## MgGeO<sub>2</sub> in P4mm
DFT-LDA results
remark: doubtful: it includes the strain energy of another functional's geometry
heat of formation: -1.99 eV atom⁻¹

## TiTa<sub>2</sub>NbC<sub>4</sub> in C2/m
revTPSS results
remark: doubtful: it includes the strain energy of another functional's geometry
heat of formation: -0.83 eV atom⁻¹

## ZrNbO<sub>4</sub> in C2/m
GGA-PBEsol results
heat of formation: -3.00 eV atom⁻¹

## Pt<sub>3</sub>NiGe<sub>2</sub>Si<sub>2</sub> in Pm
SevenNet-l3i5 (machine-learned potential) results
heat of formation: -0.55 eV atom⁻¹

## WReS4 in P-6m2
rev-vdW-DF2 results
heat of formation: -0.67 eV atom⁻¹

## ordered Ga<sub>0.75</sub>Al<sub>0.25</sub>N in Cm
RPBE+D3 results
remark: doubtful: it includes the strain energy of another functional's geometry
heat of formation: -0.58 eV atom⁻¹

## HfSSe in P-6m2
optB88-vdW results
heat of formation: -1.44 eV atom⁻¹

## Ag<sub>3</sub>Cu<sub>2</sub>NiSb<sub>2</sub> in Amm2
PET-OMat-S (machine-learned potential) results
remark: doubtful: it relaxed to a cell whose proportions differ from the given one's by over 8%
heat of formation: 0.09 eV atom⁻¹

## Bi2Te3-type In<sub>2</sub>Te<sub>3</sub>
MACE-MPA-0 (machine-learned potential) results
remark: doubtful: it includes the strain energy of another functional's geometry
heat of formation: -0.27 eV atom⁻¹
experiment: In2Te3 (F-43m): formation enthalpy = -47.4 kcal/mol (298 K, combustion calorimetry)

## Sn<sub>2</sub>PbSi in R3m
r²SCAN results
heat of formation: 0.20 eV atom⁻¹

## TiNiGeSi in Pmn21
GGA-PBE results
remark: doubtful: it includes the strain energy of another functional's geometry
heat of formation: -0.39 eV atom⁻¹

## ordered Sn<sub>0.4375</sub>Ge<sub>0.125</sub>Si<sub>0.4375</sub> in P3m1
GGA-PBEsol results
heat of formation: 0.15 eV atom⁻¹

## In<sub>4</sub>GaAl<sub>3</sub>N<sub>8</sub> in Cm
PET-OMat-S (machine-learned potential) results
heat of formation: -0.51 eV atom⁻¹

## HfZrSnSiS<sub>8</sub> in Pmmm
MACE-MPA-0 (machine-learned potential) results
heat of formation: -0.78 eV atom⁻¹

## Sb2Ga3N3As2 in R3m
DFT-LDA results
heat of formation: -0.25 eV atom⁻¹

## Mo<sub>3</sub>C<sub>2</sub> in P6<sub>3</sub>/mmc
r²SCAN results
heat of formation: 0.11 eV atom⁻¹
experiment: Mo3C2 (phase not stated): formation enthalpy = -64 kJ/mol